Task: estimate the scalar-relativistic r2SCAN result for a two-atom system of uncharged N and Xe in free space (spin-polarized (unrestricted), lowest state found).
Answer: net number of unpaired electrons at 3 Å 3 and net number of unpaired electrons at 3.25 Å 3

Task: estimate the ωB97M-V//PBE0-D3(BJ) result for the gas-phase reaction Ge(OiPr)4 + HF → GeF(OiPr)3 + iPrOH (remark: not checked against measurements; the barrier from the reactants' complex may be much higher).
Answer: one-step barrier height in enthalpy at 298 K with respect to the free reactants 21.0 kJ/mol, ΔG^‡ at 298 K, 1 bar for one step, referenced to isolated reactants 63 kJ/mol, ΔG^‡ at 500 K, 1 bar for one step, referenced to isolated reactants 92 kJ/mol and ΔG^‡ at 700 K, 1 bar for one step, referenced to isolated reactants 121 kJ/mol

Task: estimate the vdW-DF2 result for H2O adsorbed on bare Ir(111) (coverage 0.98 per nm², intact).
Answer: shortest O-Ir bond length between adsorbate and surface 2.46 angstrom

Task: estimate the r2SCAN+rVV10//rev-vdW-DF2 result for the reaction H2* → 2 H* on Si-terminated tetragonal WSi2(112) (remark: not checked against measurements).
Answer: reaction energy with each species adsorbed separately -1.31 eV

Q: What does ωB97M-V//ωB97X-D3(BJ) give for the gas-phase dissociation BH2(OMe)⁺ → BH2 + OCH3⁺ (rearranged) (remark: not checked against measurements)?
A: The 0 K dissociation energy is 2.89 eV.

Q: What does PBEsol on r2SCAN geometries give for Si substituting for Cu at the (111) coherent twin boundary in Cu (Fm-3m) (remark: not checked against measurements)?
A: The segregation energy at the site closest to the fault plane (negative = bound) is -0.068 eV.

Q: What does r2SCAN+rVV10 give for the etch step (*O)3Si(OH) + HF(g) → (*O)2SiF(OH) + *OH (HF breaking the Si-O back bond) on amorphous SiO2 surface with 4.1 OH nm⁻² (site with one Si atom initially bonded to four O atoms (1.59, 1.61, 1.64, 1.65 Å), 1.45 nm² surface cell) (remark: one patch of a glass that a learned potential made; one site of one small amorphous model; the surface is metastable, as it has a lower form)?
A: The ZPE correction to Ea (from the adsorbed state) is -0.08 eV, the ZPE(TS) − ZPE(separated reactants) is 0.00 eV, the zero-point energy correction to the pre-reaction adsorption energy is 0.08 eV and the zero-point energy correction to the reaction energy, from separated reactants to product is 0.10 eV.

Task: estimate the ωB97X-D3(BJ) result for gaseous TiCp(NMe2)3⁻ (doublet, anion of: (cyclopentadienyl)tris(dimethylamido)titanium).
Answer: Hirshfeld charge on Ti 0.38 e, Hirshfeld charge on the Cp ligand -0.33 e, least positive Hirshfeld partial charge on a dimethylamido (NMe2) ligand -0.35 e, maximum Hirshfeld charge among the dimethylamido ligands -0.34 e, Hirshfeld ρs(Ti) 0.86 and Hirshfeld spin population ρs(Cp) 0.06

Task: estimate the DFT-HSE06 result for the nitrogen-lithium pair (N_O–Li_Zn) in InGaZnO4 (P2/m) (Ga and Zn ordered in rows, charge +3, spin 1/2, on the O site with 2 Ga and 2 Zn at a mean 1.99 Å, about C1 symmetry, nucleus: Zn with 4 O at 1.93 to 2.16 Å, 3.01 Å from the atom with the most spin) (remark: the isotropic part lacks core polarization).
Answer: smallest-magnitude principal value of the ⁶⁷Zn hyperfine tensor -0.62 MHz, intermediate-magnitude principal value of the ⁶⁷Zn hyperfine tensor -1.32 MHz and principal component of A(⁶⁷Zn) with the largest absolute value -1.57 MHz

Q: What does RPBE//rev-vdW-DF2 give for C2H5 adsorbed on the N-terminated (10-11) surface of ε-TaN (remark: the same calculation in rev-vdW-DF2 missed its lab check)?
A: The formation energy (reference species: CH4(g), H2(g)) is 1.04 eV.

Q: What does RPBE ΔSCF on r2SCAN+rVV10 geometries give for a P atom (bonded to 3 Cl, and to Ru of the surface) of intact adsorbed PCl3 on clean (110)-oriented RuAl surface (θ = 1.00 nm⁻²) (remark: not checked against measurements; at best metastable, as a reacted form is lower)?
A: The work-function-corrected P 2p3/2 binding energy shift vs. P with 3 bonded Cl neighbours in PCl3 vapour (Φ of the adsorbate-free surface added) is -3.59 eV.

Q: What does RPBE//rev-vdW-DF2 give for cyclo[C(CH3)(SiH3)CHCHCHCH] adsorbed on Sc/Si-terminated ScSi(010) (axes c < a < b) (remark: the same calculation in rev-vdW-DF2 missed its lab check; the program warned about an electronic state)?
A: The adsorption energy (negative values indicate binding) is -0.74 eV and the formation energy (gas-phase references: CH4, SiH4, H2) is 6.76 eV.

Q: What does ωB97X-D3(BJ) give for gaseous RuCpCl(CO)2 (name: dicarbonylchloro(cyclopentadienyl)ruthenium)?
A: The zero-point vibrational energy (ZPVE) is 2.846 eV.

Task: estimate the transition-state theory on PBEsol result for a single Ru adatom at an A step (square microfacet) of Ru(0001) whose edge carries In in every third site (remark: the same calculation in r2SCAN+rVV10 missed its lab check on barriers; the adatom is metastable, as it's lower once it enters or rearranges the surface; the added element's arrangement is assumed).
Answer: rate constant k(25 °C) per path for terrace hops 0.0059 s⁻¹, rate constant k(100 °C) per path for terrace hops 5.4 s⁻¹, rate constant k(250 °C) per path for terrace hops 13000 s⁻¹ and rate constant k(400 °C) per path for terrace hops 970000 s⁻¹

Q: What does ωB97X-D3(BJ) give for gaseous Hf(CH2SiMe3)Cl3⁻ (doublet, anion of: trichloro(trimethylsilylmethyl)hafnium)?
A: The Hirshfeld charge on Hf is 0.40 e, the Hirshfeld charge on the trimethylsilylmethyl ligand is -0.41 e, the Hirshfeld charge on each Cl atom is -0.33 e, the Hirshfeld ρs(Hf) is 0.81, the Hirshfeld spin population on the trimethylsilylmethyl ligand is 0.08 and the spin population (Hirshfeld) of each chlorine atom is 0.04.

Task: estimate the LC-ωPBE-D3(BJ)/SMD//B3LYP-D4 result for hydrolytic Ge–O scission in aqueous acid (H3O⁺) of the Ge(OH)2F-OSiH3 cluster representing the oxide of SiGe (3 additional explicit water molecules, 1 M etchant, associative mechanism) (remark: this method missed its lab check; probably too high, as the hydronium must stay beside the bond).
Answer: ΔG‡ at 25 °C (maximum rise in G from the reactants or any prior minimum) 57.4 kJ/mol and log10 of the pseudo-first-order Eyring rate constant per bond in s⁻¹ at 25 °C and 1 mol/L etchant 2.7

Task: estimate the RPBE//r2SCAN+rVV10 result for the reaction H2(g) + CH3* → H* + CH4(g) (exchange with a surface group; the molecule's H atom bonds to the surface group's C atom, and the rest of the molecule stays on the surface) at a surface Ga atom at the trench's edge on otherwise clean GaAs(001)-β2(2×4) (a neighbouring As bears H, 2.55 nm² cell) (remark: not checked against measurements).
Answer: energy of adsorption before reaction, with negative values for bound states 0.06 eV, reaction energy from separated reactants to separated products -0.45 eV, ΔE_rxn from the separated reactants to the adsorbed products, prior to desorption -0.30 eV and product desorption energy -0.15 eV

Task: estimate the DFT-PBEsol result for iridium-on-aluminum-site plus aluminum monovacancy pair in Al3Ir (P63/mmc) (remark: not checked against measurements; a lower form of the defect may exist; the crystal distorts easily, so it may depend on the cell; may not be converged with the cell's size).
Answer: complex binding energy (energy released on pairing) for Al vacancy and Ir on Al's site -0.32 eV

Task: estimate the rev-vdW-DF2 result for Mo(CH3C(CH2)(CH3)N)((CH3)3CN)(N(CH3)2)2 adsorbed on Mo(321) (remark: this method missed its lab check; some starts fell apart, so it may be short-lived).
Answer: reaction energy to form it from solid molybdenum and gaseous CH4, NH3 and H2 5.47 eV

Q: What does HSE06 on r2SCAN geometries give for an O atom (bonded to 4 In; 3.00 Å from the defect) at an O vacancy holding one H (charge +1; as H on metal; the missing O was bonded to 3 In; nearest metals In at 1.9 Å, In at 2.2 Å, In at 2.8 Å, In at 3.3 Å and In at 3.6 Å) in amorphous In-Ga-Zn-O (In:Ga:Zn = 10:1:1) (remark: such values missed their lab check; a learned potential made the glass)?
A: The electric quadrupole coupling constant C_Q of the O-17 nucleus is 2.00 MHz.

Q: What does HSE06-D3//r2SCAN+rVV10 give for AlMe2Cl adsorbed on amorphous HfO2 with 6.7 OH per nm² (non-dissociative adsorption, θ = 0.84 nm⁻²) (remark: not checked against measurements; one small patch, and a learned potential made the glass)?
A: The E(adsorbate/surface) − E(surface) − ½E([AlMe2Cl]2) is -1.58 eV.

Q: What does DFT-r2SCAN give for the oxygen-oxygen pair (O_i–O_i) in A-La2O3 (ground-state structure at each charge state q) (remark: the pair may not be bound; not checked against measurements)?
A: The defect relaxation volume for q = 0 is 21.0 Å³, the formation energy sensitivity to equibiaxial tensile strain in the (001) plane for the defect with charge 0, ∂E_form/∂ε is -167 meV/%, the strain derivative of the defect formation energy for uniaxial stress along [100] (tensile strain positive), charge state 0, minimum over defect orientations is -83 meV/% and the rate of change of the formation energy with uniaxial-stress tensile strain along [100], q = 0, highest value over orientations is 15 meV/%.

Q: What does r2SCAN+rVV10//rev-vdW-DF2 give for the reaction Al(CH3)3* → Al(CH3)2* + CH3* on Al/Ni-terminated NiAl(110) precovered with 1.2 iPr-amd per nm² (1.64 nm² cell, iPr-amd: N,N'-diisopropylacetamidinate) (remark: the same calculation in rev-vdW-DF2 missed its lab check on clean surfaces' barriers; the saddle has no imaginary mode on a rigid slab; the clean surface's cell may differ in width)?
A: The difference in gas-referenced transition-state energy between the covered and clean surfaces (covered − clean) is 0.29 eV.

Q: What does rev-vdW-DF2 give for adsorbed Ta(CH3CH(CH2)CH3)Br4 on the aluminum-terminated (110) surface of Al3Ta?
A: The nearest-neighbor distance from adsorbate Ta to surface Ta is 3.08 angstrom, the minimum adsorbate–surface Ta–Al distance is 3.15 angstrom, the minimum adsorbate–surface Br–Al distance is 2.48 angstrom, the longest Ta-Br bond length in the adsorbate is 2.69 angstrom, the d_Ta–C of the adsorbed species is 2.33 angstrom and the longest carbon-carbon bond length in the adsorbate is 1.54 angstrom.

Q: What does DD-RSH-CAM give for As on O's site in ferroelectric LiNbO3 (R3c) (remark: a further charge may be stable; this method missed its lab check)?
A: The upper limit of the stable charge-state range is 3 e and the lower end of the stable charge-state range is -1 e.

Task: estimate the r2SCAN+rVV10 result for Cu_3 on graphene (before reaction with the surface) (remark: this method missed its lab check).
Answer: energy of the heaped or upright form less the flat-lying form -0.55 eV

Q: What does CCSD(T)//ωB97X-D3(BJ) give for the reaction AlH(PH3)(g) + e⁻ → Al(PH3)⁺(g) + H(g) + 2e⁻ (remark: not checked against measurements)?
A: The thermochemical threshold at 0 K is 8.41 eV.

Q: What does RPBE//rev-vdW-DF2 give for the reaction AlCpI* → AlI* + (Cp)* on Al/Sc-terminated Al3Sc(111)?
A: The activation barrier relative to the adsorbed reactant is 0.35 eV.

Task: estimate the PBEsol with a finer k-mesh on r2SCAN+rVV10 geometries result for the Pt(111)/w-AlN(0001)/Pt(111) capacitor in short circuit (thickness = 16 cation planes, misfit strain applied to the fcc Pt electrodes, abrupt interfaces and a single domain assumed) (remark: the same calculation in HSE06 missed its lab check; an electrode reconstructed).
Answer: Schottky barrier for electrons ΦBn (P away from the contact) 2.98 eV, Schottky barrier for electrons ΦBn (P toward the contact) 2.99 eV, Schottky barrier for holes ΦBp (P away from the contact) 1.25 eV and hole Schottky barrier height with polarization pointing toward the interface 1.23 eV

Q: What does DFT-PBEsol give for a (001) superlattice of perovskite SrTiO3 and LaAlO3 (3 and 1 cation planes in turn, stress-free) (remark: not checked against measurements)?
A: The energy measured from the phase-separated perovskites 0.75 SrTiO3 + 0.25 LaAlO3 is 20.2 meV per formula unit.

Q: What does RPBE give for an extra Ru atom adsorbed on the terminating Ru/Si layer of CsCl-type RuSi(211) (bulk-truncated surface) (remark: not checked against measurements; its lowest form is Ru on Si's site plus Si adatom; uses lower magnetic states in which it wasn't relaxed; this ideal face wouldn't be stable in equilibrium)?
A: The effective formation energy with chemical potentials set by the stoichiometric bulk crystal at 300 °C is 1.86 eV.

Task: estimate the r2SCAN+rVV10 result for Si(nPr)Cl3 adsorbed on bare monoclinic WO3(001) (coverage 0.92 per nm², reacted: split into SiC3H7Cl2 (on O and W) and Cl (on W), 1 Si-Cl bond opened) (remark: not checked against measurements; other products may be lower).
Answer: reactive adsorption energy relative to the gas-phase molecule (negative = exothermic) -1.31 eV